Computed values

With r²SCAN, we obtain for B7P2As3Sb2 (space group R3m) a lattice parameter a of 3.433 angstrom and a unit-cell edge length c of 58.98 angstrom. With GGA-PBEsol, we obtain for a (001) slab of RhNb (space group P2/m, No. 10) (18.0 Å film) a surface energy of 2.41 J m-2. Calculations on nickel replacing aluminum in Al₂Pt₃Zr (space group P6₃/mmc, No. 194) (1 in 12) with optPBE-vdW yield a D(E) averaged from about 0.4 eV below to about 0.4 eV above EF of 0.445 states/eV per atom. Calculations on a neutral lanthanum-on-silver antisite in Ga₂AgLa₂ (space group C2/m, No. 12) (30-atom cell, from the pure elements) with GGA-PBEsol yield a defect formation energy of 0.86 eV. Calculations on VTiO₄ (space group I4̄m2, No. 119) with LAK yield a net magnetization of 0.17 Bohr magnetons per atom. With TM, we obtain for W substituting for Mo (site 3 of 3) in Mo7CrN8 (space group P3m1) (1 in 14) a D(E) averaged from about 0.4 eV below to about 0.4 eV above EF of 0.412 states/eV per atom. Calculations on tantalum replacing yttrium in CsCl-type InY (1 in 16) with r²SCAN+D3(BJ)-ATM+SOC yield a D(E) averaged from about 0.4 eV below to about 0.4 eV above EF of 0.607 states/eV per atom. With DFT-LDA, we obtain for a (110) slab of CoIr₄ (space group I4/m, No. 87) (4.2 Å film) a calculated band gap of 0.00 eV. Calculations on molybdenum replacing palladium (site 1 of 4) in Pd₂₀Te₇ (space group R3̄, No. 148) (1 in 20) with TM (remark: doubtful: it includes the strain energy of another functional's geometry) yield a substitutional energy of 1.57 eV. With HSE, we obtain for Mg substituting for Al in NiAs-type AlP (space group P63/mmc) (1 in 18) (remark: doubtful: it includes the strain energy of another functional's geometry) a substitutional energy of 0.40 eV. Calculations on a (010) slab of CoFe₄ (space group Fmmm, No. 69) (7.9 Å film) with BEEF-vdW (remark: doubtful: it includes the strain energy of another functional's geometry) yield a surface energy of 2.40 J m-2. With PBEsol+DMFT, we obtain for a neutral Cr-on-Tl antisite in TlCrF6 (space group R-3) (32-atom cell) a maximum PM-phase persistent d-shell moment of 2.952 Bohr magnetons and a largest equal-time local magnetic moment of any d shell of 3.028 Bohr magnetons.